We ran HSE06 on Ni₂PdPtFe₂(101) (space group P4/mmm) (5.1 Å thick) and found that its theoretical bandgap is 0.0 eV. We ran HSE06 on a (110) film of SnCu₂LaSb (t_film ≈ 9 Å, surface ∥ parent {100}_tet, Ag replacing the outermost Cu) and found that its theoretical bandgap is 0.0 eV.